Computed values

Crystal, Case, Theory, Remark, Result
amorphous HfO₂ with 6.7 OH/nm², "reaction C2H5S2* + H* → ethanedithiol at a full inhibitor layer of 1,2-ethanedithiol (bound by ethanedithiol + OH* → C2H5S2* + H2O; 3.3 per nm²), surface cell area 1.19 nm²", r²SCAN+rVV10, one patch of a glass that a learned potential made, Bader charge of the reacting O atom at the transition state -1.31 e; Bader charge of the reacting H atom at the transition state 0.33 e; Bader charge of the reacting S atom at the transition state -0.46 e
"W(110)-(2×1)-O (0.5 ML, threefold hollow sites)", "reaction C4H9S* → C4H8 + S* + H* at a full inhibitor layer of butanethiol (bound by BuSH → C4H9S* + ½ H2; 5.3 per nm²), surface cell area 1.70 nm²", RPBE//r²SCAN+rVV10, r2SCAN+rVV10 missed its lab check on layers' densities and losses; a higher saddle may lie on the way, energy barrier to reaction 2.04 eV
amorphous Si3N4 with 4.3 NH2 and 4.3 NH per nm², "reaction N-H* + Rh(acac)3 → N-Rh(acac)2* + Hacac (Rh(acac)3 = tris(acetylacetonato)rhodium), 2.33 nm² cell, gas at 10 Pa", transition-state theory on r²SCAN+rVV10, not checked against measurements; its edge-sharing tetrahedra may be unusually reactive; one patch of a glass that a learned potential made; the slab has a lower form, Arrhenius activation energy for desorption of the gaseous product at 250 °C 1.21 eV; log10 of the pre-exponential factor for product desorption in s⁻¹ at 250 °C 19.3; log10(k_des/s⁻¹) of the gaseous product at 250 °C 7.7
α-cristobalite SiO2(101) with 4.9 Si-H per nm², "reaction Ru(PhEt)(Et-chd) → RuC16H22(H)* (in which its Ru-C bond parts, with what it took from the surface in brackets; Ru(PhEt)(Et-chd) = (1-ethyl-1,4-cyclohexadiene)(ethylbenzene)ruthenium), 1.63 nm² cell, gas at 10 Pa", transition-state theory on optB88-vdW//r²SCAN+rVV10, r2SCAN+rVV10 missed its lab check on sticking probabilities; a lower path may exist; with estimated vibrations, "log10 k_fwd (k_fwd in s⁻¹, adsorbed reactant) at 250 °C -1.5"
bare Ru(0001) surface, "dicarbonyl(cyclopentadienyl)cobalt adsorbed on a full inhibitor layer of acetic acid (bound by AcOH → C2H3O2* + ½ H2; 7.6 per nm²), less one molecule per cell,, surface cell area 1.57 nm²", optB88-vdW//r²SCAN+rVV10, not checked against measurements, "energy of molecular adsorption, with negative values meaning bound -0.62 eV"
bare Cu(111) surface, "reaction Ru(EtCp)2 → Ru(EtCp)* + EtCp* (Ru(EtCp)2 = bis(ethylcyclopentadienyl)ruthenium) at a full inhibitor layer of 1,2-ethanedithiol (bound by ethanedithiol → C2H5S2* + ½ H2; 6.1 per nm²), A = 1.48 nm², P = 10 Pa", transition-state theory on rev-vdW-DF2//r²SCAN+rVV10, "not checked against measurements; a surface atom is drawn up, over an unknown barrier; from a constrained structure, not a true saddle; the final products' energy is unknown; with estimated vibrations", "log10 of the net rate per site in s⁻¹ at 150 °C, ignoring competing reactions -27.4; log10 of the net rate per site in s⁻¹ at 250 °C, ignoring competing reactions -22.2; log10 of the net rate per site in s⁻¹ at 350 °C, ignoring competing reactions -18.7"
Mo(110) (clean) vs. a-SiO₂ (4.1 OH nm⁻²), "initial uptake of bis(cyclopentadienyl)dimethylhafnium with no inhibitor, gas-phase precursor at a pressure of 10 Pa", transition-state theory on r²SCAN+rVV10 (no better than guessing on published processes), "this method missed its lab check on sticking probabilities; first steps on ideal surfaces, not a film's selectivity; one patch of a glass that a learned potential made; the slab has a lower form; this approach missed its lab check on selectivity; uptake on Mo(110) may be too high", base-10 logarithm of the uptake rate on Mo(110) relative to SiO₂ at 150 °C 0.0; base-10 logarithm of the uptake rate on Mo(110) relative to SiO₂ at 250 °C 0.0; base-10 logarithm of the uptake rate on Mo(110) relative to SiO₂ at 350 °C 0.3
"TiN (100), bare", "Si2Cl6 adsorbed on a full inhibitor layer of aniline (bound by aniline → C6H6N* + ½ H2; 4.5 per nm²), A = 1.78 nm², P = 10 Pa", transition-state theory on rev-vdW-DF2//r²SCAN+rVV10, not checked against measurements; its electronic state is in doubt; with estimated vibrations, "log10 of the equilibrium site occupancy (fraction of sites) by the intact molecule at 400 °C, neglecting reactions -11.2"
bare tetragonal W₂N(001) (β-Mo₂N structure type), "reaction MoCl5 → MoCl3* + Cl* + Cl* (in which further bonds part too), surface cell area 1.46 nm²", rev-vdW-DF2//r²SCAN+rVV10, r2SCAN+rVV10 missed its lab check on barriers; its electronic state is in doubt; the slab has a lower form, activation energy Ea referenced to the adsorbed state 0.38 eV; apparent activation energy relative to the separated reactants -6.77 eV
a-Al₂O₃ with 7.2 F/nm², "reaction F* + HfCl4 → Cl* + HfFCl3, A = 1.11 nm², P = 10 Pa", transition-state theory on rev-vdW-DF2//r²SCAN+rVV10, this method missed its lab check on sticking probabilities; a higher saddle may lie on the way; a lower path may exist; includes a rearrangement of the surface; one patch of a glass that a learned potential made; other bonds change too; the saddle may be that of another motion; the slab has a lower form, "log10 k_fwd (k_fwd in s⁻¹, adsorbed reactant) at 250 °C 7.5; log10(r_fwd / s⁻¹) per site at 250 °C, reverse reaction neglected 3.4"
OH-terminated a-WO₃ (4.1 OH/nm²) as a model for tungsten native oxide, "reaction MoCl5 → MoCl4* + Cl* at a full inhibitor layer of 3-hexyne (bound by hexyne + H* → C6H11*; 2.7 per nm²), less one molecule per cell,, surface cell area 1.46 nm²", r²SCAN+rVV10, one patch of a glass that a learned potential made, Bader charge of the reacting W atom at the transition state 2.98 e; Bader charge of the reacting O atom at the transition state -0.95 e; Bader charge of the reacting Mo atom at the transition state 2.08 e; Bader charge of the reacting Cl atom at the transition state -0.46 e
"amorphous MoO₃ with an OH density of 4.1 nm⁻², as a model of native Mo oxide", "MoO2Cl2 adsorbed on a full inhibitor layer of bis(dimethylamino)dimethylsilane (bound by SiMe2(NMe2)2 + H* → SiC4H12N* + C2H7N; 2.0 per nm²), surface cell area 1.46 nm²", transition-state theory on rev-vdW-DF2//r²SCAN+rVV10, not checked against measurements; one patch of a glass that a learned potential made; with estimated vibrations, "log10[k_des,mol (s⁻¹)] at 250 °C 12.5"